Calculated properties

When Cu4AgAl3 (space group Pmma, orthorhombic) is calculated with DFT-r2SCAN, the resistivity × MFP, worst axis is 16.1 ×10⁻¹⁶ Ω m².
We ran DFT-r2SCAN on ZrCu2Al2 (space group I4/mmm, tetragonal) and found that its resistivity × MFP, worst axis is 12.4 ×10⁻¹⁶ Ω m².
We ran DFT-r2SCAN on BaNiSn (space group Pnma) and found that its resistivity × MFP, worst axis is 68.9 ×10⁻¹⁶ Ω m².
We ran DFT-r2SCAN on ordered Ba1.5Ca1.5Ag2 (space group Amm2, orthorhombic) and found that its resistivity × MFP, worst axis is 34.5 ×10⁻¹⁶ Ω m².